Simulation summary

## the reaction ScCp2Cl* + H* → ScCpCl* + CpH* on Al/Sc-terminated Al3Sc(111)
r²SCAN+rVV10//rev-vdW-DF2 results
remark: the same calculation in rev-vdW-DF2 missed its lab check; DFT didn't follow the whole path; an earlier saddle may be higher
E_act vs. separately adsorbed reactants: 0.67 eV